Computed values

[RPBE//rev-vdW-DF2] adsorbed Al(CH3)3I + adsorbed Cu → adsorbed Al(CH3)2I + adsorbed Cu(CH3) on Al-terminated θ-CuAl2(001) (remark: the surface itself rearranges; only an estimate, as no saddle converged): activation barrier from the separately adsorbed reactants = 0.95 eV